DFT results

1. Pd4Si3Sr2Zn (P-4m2, tetragonal), Ga at the Si position (Ga_Si) (5-fold site), dopant: Ga, 6.67%: DFT (PBEsol) density of states N(E) averaged over approximately E_F ± 0.4 eV 0.506 states/eV per atom